Task: estimate the HSE06@PBE result for a two-dimensional (2D) nanosheet of HfSeS [#8] (2 layers).
Answer: electron affinity (EA) 4.65 eV

Q: What does PBE+D3(BJ) give for LiF (001) [#225] (10.0 Å film)?
A: The electron affinity (EA) is 0.80 eV.
When LiF (Fm-3m) is measured, the electron affinity is 1 eV (nanostructure, 15 nm nanocrystalline film on Si(001), not epitaxial, (e).

Task: estimate the PBE+D3(BJ) result for monoclinic Li2SO4 (100) (8.1 Å film).
Answer: electron affinity (EA) 1.27 eV

Task: estimate the DFT-PBE result for Pb3Sn2S4Se (11-20) [#160] (8.5 Å film).
Answer: electron affinity (EA) 3.34 eV

Q: What does DFT-PBE give for GaAl2As3 (100) [#44] (6.0 Å film)?
A: The electron affinity (EA) is 4.97 eV.

Q: What does DFT-PBE give for the (001) surface of SiGe [Pnma] (6.8 Å film, hydrogen-capped)?
A: The electron affinity (EA) is 3.61 eV.

Q: What does DFT-r2SCAN give for ordered Mg0.5Zn0.5O (11-20) [#166] (6.0 Å film)?
A: The electron affinity (EA) is 3.65 eV.

Task: estimate the PBE+D3(BJ) result for a two-dimensional (2D) nanosheet of AsP [#5] (1 layer).
Answer: electron affinity (EA) 3.92 eV

Q: What does DFT-PBEsol give for trigonal LiNbO3 (11-20) (7.7 Å film)?
A: The electron affinity (EA) is 4.31 eV.
Experiment gives LiNbO3 (R3c) an electron affinity of 1.5 eV.

Q: What does RPBE+D3 give for the (010) surface of Ga3PAs2 [Imm2] (5.9 Å film)?
A: The electron affinity (EA) is 4.55 eV.

Task: estimate the DFT (LDA) result for the (001) surface of pyrite FeS2 [Pa-3] (5.3 Å film) (remark: doubtful).
Answer: electron affinity (EA) 4.74 eV

Task: estimate the DFT-PBE result for the (001) surface of Ag4WO4 [I4/mmm] (4.8 Å film).
Answer: electron affinity (EA) 3.81 eV

Q: What does DFT-HSE06 give for the (111) surface of Cu2O [Pn-3m] (9.7 Å film)?
A: The electron affinity (EA) is 3.75 eV.
As measured, Cu2O (cuprite, Pn-3m) has an electron affinity of 3.1 eV (300 K, approximate).

Q: What does DFT-r2SCAN give for KHgAs (11-20) [#194] (4.5 Å film)?
A: The electron affinity (EA) is 1.46 eV.

Q: What does PBE0@PBE give for Zn3SSeTe (11-20) [#156] (4.1 Å film)?
A: The electron affinity (EA) is 2.64 eV.

Q: What does DFT (LDA) give for Sc2AlN3 (10-10) [#164] (8.1 Å film)?
A: The electron affinity (EA) is 3.53 eV.

Task: estimate the DFT-PBE result for ordered Sc0.75In0.25N (010) [#11] (4.9 Å film).
Answer: electron affinity (EA) 3.23 eV

Q: What does DFT-PBE give for CuPt-ordered Ga0.5Al0.5As (11-20) [#160] (6.0 Å film)?
A: The electron affinity (EA) is 4.93 eV.

Q: What does HSE06@PBE give for a (0001) slab of CaMg2Sb2 (about 8 Å thick, with Cd for the outermost Mg)?
A: The electron affinity (EA) is 2.94 eV.

Q: What does DFT-PBEsol give for ZrS2 (001) [#14] (9.3 Å film)?
A: The electron affinity (EA) is 4.35 eV.

Q: What does r²SCAN+D3(BJ)-ATM give for Hg2ZnS2Se (11-20) [#156] (6.2 Å film)?
A: The electron affinity (EA) is 4.48 eV.

Task: estimate the DFT (LDA) result for ordered InSb0.5As0.5 (010) [#8] (13.4 Å film).
Answer: electron affinity (EA) 4.25 eV

Task: estimate the DFT (LDA) result for a two-dimensional (2D) nanosheet of ScVAs2Br2 [#6] (2 layers) (remark: doubtful).
Answer: electron affinity (EA) 4.67 eV

Task: estimate the RPBE result for a (10-10) slab of CdSe (about 15 Å thick, with Te for the outermost Se).
Answer: electron affinity (EA) 4.23 eV

Q: What does DFT-PBE give for the (11-20) surface of SnSi3 [P3m1] (10.1 Å film, hydrogen-capped)?
A: The electron affinity (EA) is 3.46 eV.

Q: What does DFT-PBEsol give for the (11-20) surface of CaZn2Sb2 [P-3m1] (6.6 Å film)?
A: The electron affinity (EA) is 3.65 eV.

Q: What does DFT (LDA) give for GaAlPSb (11-20) [#160] (8.2 Å film)?
A: The electron affinity (EA) is 4.26 eV.

Task: estimate the DFT-PBE result for a neutral V_Te center (6-fold site) in a sheet of Sc2SeTe2 (35-atom cell) (remark: doubtful).
Answer: electron affinity (EA) 4.73 eV

Task: estimate the HSE06@PBE result for Ga6P5As (100) [#5] (11.8 Å film).
Answer: electron affinity (EA) 3.92 eV

Task: estimate the DFT-r2SCAN result for the (11-20) surface of Si2GeSn [R3m] (8.2 Å film, hydrogen-capped).
Answer: electron affinity (EA) 3.40 eV

Task: estimate the DFT-HSE06 result for chalcopyrite AgGaSe2 (110) (8.4 Å film).
Answer: electron affinity (EA) 3.93 eV

Task: estimate the HSE06@PBE result for a neutral Se-on-S antisite in a sheet of WSSe (under -1% of biaxial strain in its plane, 36-atom cell) (remark: doubtful).
Answer: electron affinity (EA) 2.99 eV